Computed values

SmNiSi2 (space group Cmcm, No. 63) by r2SCAN (remark: 4f moments left out) => magnetic moment per atom 0.00 μB per atom
Ba2Rh3 (space group P-3m1) by r2SCAN => magnetic moment per atom 0.37 μB per atom
Ti2MoPb (space group P4/mmm, No. 123) by r2SCAN => magnetic moment per atom 0.00 μB per atom
CaFe2P2 (space group I4/mmm) by r2SCAN => magnetic moment per atom 0.00 μB per atom
Sr8Ca15YSb16 (space group Cm, No. 8) by HSEsol => magnetic moment per atom 0.00 μB per atom
Rb2Al2Sb2O7 (space group P-3m1, No. 164) by r2SCAN => magnetic moment per atom 0.00 μB per atom
Lu6WO12 (space group R-3) by HSE06 => magnetic moment per atom 0.00 μB per atom
TbZnPO (space group R-3m, No. 166) by HSE06+D3 (remark: 4f moments left out) => magnetic moment per atom 0.00 μB per atom
Zn15Sn16BSb32 (space group P-4, No. 81) by HSEsol => magnetic moment per atom 0.00 μB per atom
CdZn4Se5 (space group I-4m2) by r2SCAN+rVV10 => magnetic moment per atom 0.00 μB per atom
Ni2Ru (space group C2/m, No. 12) by r2SCAN => magnetic moment per atom 0.43 μB per atom
Y5SbTe4 (space group I4/m, No. 87) by PBEsol => magnetic moment per atom 0.00 μB per atom
Bi2OS2 (space group P4/nmm, No. 129) by r2SCAN+D4 => magnetic moment per atom 0.00 μB per atom
BaPt2Ga2 (space group P2_1/c, No. 14) by r2SCAN => magnetic moment per atom 0.00 μB per atom
Rb5DyO4 (space group Pbca) by r2SCAN (remark: 4f moments left out) => magnetic moment per atom 0.00 μB per atom
GdZrSb (space group I4/mmm, No. 139) by r2SCAN (remark: the magnetic order is undecided) => magnetic moment per atom 0.00 μB per atom
BeCdSi2P4 (space group I-4, No. 82) by HSE06 => magnetic moment per atom 0.00 μB per atom
Zn2Ti3O8 (space group P63mc) by HSE06 => magnetic moment per atom 0.00 μB per atom
CsTmBr4 (space group C2/c, No. 15) by r2SCAN+rVV10 (remark: 4f moments left out) => magnetic moment per atom 0.00 μB per atom
CaLaMnSbO6 (space group Pc, No. 7) by r2SCAN+U => magnetic moment per atom 0.00 μB per atom
Sb4SiSe8 (space group F-43m, No. 216) by r2SCAN+rVV10 => magnetic moment per atom 0.00 μB per atom
Y2Co3Ru3B4 (space group P2/m, No. 10) by r2SCAN => magnetic moment per atom 0.08 μB per atom
Ca3La2Ag3SbF18 (space group P3) by r2SCAN => magnetic moment per atom 0.00 μB per atom
YIrO5 (space group C2/c, No. 15) by r2SCAN => magnetic moment per atom 0.00 μB per atom
PbTi15O32 (space group P-4m2, No. 115) by r2SCANh => magnetic moment per atom 0.00 μB per atom
BaAgTeF (space group P4/nmm) by r2SCAN+rVV10 => magnetic moment per atom 0.00 μB per atom
V64CuAl31C32 (space group P-6m2, No. 187) by r2SCAN => magnetic moment per atom 0.00 μB per atom
La24GaAl7O48 (space group Cm, No. 8) by HSE06 => magnetic moment per atom 0.00 μB per atom
Hg2CdTe2Se (space group Cmc21) by HSE06+D3 => magnetic moment per atom 0.00 μB per atom
Ca7Tl3N2 (space group Cmmm, No. 65) by r2SCAN => magnetic moment per atom 0.00 μB per atom
La2Au17 (space group R-3m, No. 166) by r2SCAN => magnetic moment per atom 0.00 μB per atom
Ta4V9 (space group R-3m, No. 166) by r2SCAN (remark: the magnetic order is undecided) => magnetic moment per atom 0.08 μB per atom